| Compound | Symmetry | Method | At 6p PDOS per atom integrated over occupied states | Centre of gravity of the occupied At 6p states with respect to the top of the valence band [eV] |
|---|---|---|---|---|
| Hg3Sb2At2 | P-1 | r²SCAN+rVV10 | 5.5 | -2.38 |